bare monoclinic-phase HfO2 (001) substrate, surface Hf atom (bonded to 5 O, and to O of the adsorbate; 0.9 Å below the adsorbate-free surface's top heavy atom; one of 2 alike) beside reacted EtOH (split into C2H5O (on Hf) and H (on O)), surface concentration Γ = 0.95 nm⁻²
functional: r2SCAN+rVV10
remark: the surface is metastable, as it has a lower form; other products may be lower
shortest Hf-O bond distance: 2.03 Å
longest Hf–O bond length: 2.23 Å
r(Hf_surf–O_ads): 2.20 Å